Computed values

## CsZnInSe3 (Cmcm)
HSE06 results
calculated min. direct gap: 1.95 eV
calculated E_gap with SO coupling: 1.88 eV

## Ag2HgS3SeSn (P1, no. 1)
HSE06 results
calculated min. direct gap: 1.01 eV
density: 5.72 g/cm3
formation energy ΔEcp relative to the most competing phases: 0 meV/atom

## Ge3SiTe4 (Pmn21)
HSE06 results
calculated min. direct gap: 0.48 eV

## CuInMg2Se4 (Pmn2_1, no. 31)
HSE06 results
calculated min. direct gap: 1.89 eV

## Ag3AsSe4 (I-42m, no. 121)
HSE06 results
calculated min. direct gap: 0.62 eV
calculated E_gap with SO coupling: 0.53 eV

## pyrochlore Bi2Sn2O7 (Fd-3m)
HSE06 results
calculated min. direct gap: 4.22 eV
density: 8.56 g/cm3
formation energy ΔEcp relative to the most competing phases: 30 meV/atom

## chalcopyrite As2MgSn
HSE06+D3 results
calculated min. direct gap: 1.47 eV
calculated E_gap with SO coupling: 1.39 eV
density: 4.60 g/cm3
formation energy ΔEcp relative to the most competing phases: 19 meV/atom

## CuInMg2S4 (I-42m, no. 121)
HSE06 results
calculated min. direct gap: 2.44 eV

## rock-salt PoSr
HSE06 results
calculated min. direct gap: 2.40 eV

## Mg4TeS3 (Pm-3m)
HSE06 results
calculated min. direct gap: 2.67 eV

## Ir3Si5 (P21/c)
HSE06 results
calculated min. direct gap: 1.52 eV
calculated E_gap with SO coupling: 1.43 eV
expt.: band gap = 1.2 eV (monoclinic, 300 K)

## BeHg3Te4 (I-42m, no. 121)
HSE06 results
calculated min. direct gap: 0.80 eV
calculated E_gap with SO coupling: 0.50 eV

## Cd2S4Si (I-42m, no. 121)
HSE06 results
calculated min. direct gap: 3.71 eV
calculated E_gap with SO coupling: 3.29 eV

## PaSbO5 (Pmma)
HSE06 results
calculated min. direct gap: 2.94 eV

## F6LiNb (R-3, no. 148)
HSE06 results
calculated min. direct gap: 7.66 eV
calculated E_gap with SO coupling: 7.59 eV

## Sr2NbO3N (Cmcm)
HSE06 results
calculated min. direct gap: 1.51 eV